{"formula": "Hf12PbGe4C6Bi", "sg": "P-6", "xc": "DFT (r2SCAN)", "density [g cm⁻³]": 12.22, "signed distance to the hull of all other phases (positive above) [meV/atom]": 68, "atomisation energy per atom [eV/atom]": 6.75, "density of states at the Fermi level [per eV per atom]": 0.37}
{"formula": "2H-LiTaS2", "xc": "r2SCAN+rVV10", "density [g cm⁻³]": 6.73, "signed distance to the hull of all other phases (positive above) [meV/atom]": 40, "atomisation energy per atom [eV/atom]": 5.45}
{"formula": "Y5TaWO12", "sg": "P-1", "xc": "DFT (r2SCAN)", "density [g cm⁻³]": 6.56, "signed distance to the hull of all other phases (positive above) [meV/atom]": 37, "atomisation energy per atom [eV/atom]": 7.22}
{"formula": "Au5Al12Si", "sg": "C2/m", "xc": "DFT (r2SCAN)", "density [g cm⁻³]": 6.86, "signed distance to the hull of all other phases (positive above) [meV/atom]": -3, "atomisation energy per atom [eV/atom]": 4.01, "density of states at the Fermi level [per eV per atom]": 0.19}
{"formula": "NiGe7V8O32", "sg": "Fmm2", "xc": "r2SCAN+U", "density [g cm⁻³]": 5.33, "signed distance to the hull of all other phases (positive above) [meV/atom]": 21}
{"formula": "Ti3Ta3C5", "sg": "Cm", "xc": "DFT (r2SCAN)", "density [g cm⁻³]": 9.73, "signed distance to the hull of all other phases (positive above) [meV/atom]": -6, "atomisation energy per atom [eV/atom]": 7.82, "density of states at the Fermi level [per eV per atom]": 0.35}
{"formula": "Nb4N5", "sg": "I-4m2", "xc": "DFT (r2SCAN)", "density [g cm⁻³]": 7.73, "signed distance to the hull of all other phases (positive above) [meV/atom]": 50, "density of states at the Fermi level [per eV per atom]": 0.16}
{"formula": "SrNb3F9", "sg": "P-1", "xc": "DFT (r2SCAN)", "density [g cm⁻³]": 4.68, "signed distance to the hull of all other phases (positive above) [meV/atom]": 27, "atomisation energy per atom [eV/atom]": 5.46}
{"formula": "CCPS (CuCrP2S6)", "sg": "P2_1/c", "xc": "r2SCAN+rVV10", "density [g cm⁻³]": 3.12, "signed distance to the hull of all other phases (positive above) [meV/atom]": -5, "atomisation energy per atom [eV/atom]": 3.85}
{"formula": "WRe3Fe4P4", "sg": "Pmc2_1", "xc": "DFT (r2SCAN)", "density [g cm⁻³]": 12.91, "signed distance to the hull of all other phases (positive above) [meV/atom]": 44, "density of states at the Fermi level [per eV per atom]": 0.34}
{"formula": "ReAu11Bi6Sb12Te6", "sg": "P3", "xc": "DFT (r2SCAN)", "density [g cm⁻³]": 10.18, "signed distance to the hull of all other phases (positive above) [meV/atom]": 67, "atomisation energy per atom [eV/atom]": 2.90, "density of states at the Fermi level [per eV per atom]": 0.30}
{"formula": "CsKSn2O3", "sg": "R-3m", "xc": "r2SCAN+rVV10", "density [g cm⁻³]": 4.68, "signed distance to the hull of all other phases (positive above) [meV/atom]": 42, "atomisation energy per atom [eV/atom]": 4.05}